First-principles data

1. monoclinic Co2KRbBr6 [C2/c, no. 15]: r2SCAN+U+rVV10 mean Bader charge on rubidium atoms 0.86 e, mean Bader charge on potassium atoms 0.83 e, mean Bader charge on cobalt atoms 1.10 e, mean Bader charge on bromine atoms -0.65 e